Calculated properties

Within HISS, SnSi2Ge2O9 (C2) is found to have a mean atomic volume of 11.9 Å3/atom.

Within SevenNet-0 (machine-learned potential), Co6Zn3Si2Ge (Cmmm) (-2% biaxial strain in the (001) plane) is found to have a mean atomic volume of 11.5 Å3/atom.